Simulation summary

cubic Fr$_2$CsSb (Fm-3m) / r2SCAN+rVV10 / mass per unit volume 5.93 g/cm3 / formation energy with respect to competing phases 4 meV/atom
LaAu3C3 (P3m1) / DFT (r2SCAN) / net magnetic moment μ 0.00 μB per atom